Computed values

Within HSE06@PBE, the Al_Sn defect in HfSnS₂Se₂ (C2) (substitution level 1/5) (remark: doubtful) is found to have a computed largest eigenvalue gap in the neighborhood of the Fermi level of 1.301 eV. Within HSE06@PBE, the neutral Ge_Si defect (site 7 of 7) in Ge₃Si₇ (Cm) (supercell of 30 atoms) is found to have a computed largest eigenvalue gap in the neighborhood of the Fermi level of 1.208 eV and a computed energy gap between occupied and unoccupied states of 1.208 eV. When Si0.7Ge0.3 (alloy, amorphous) is measured, the optical gap is 1.5 eV (film, hydrogenated (a-SiGe:H), Tauc plot).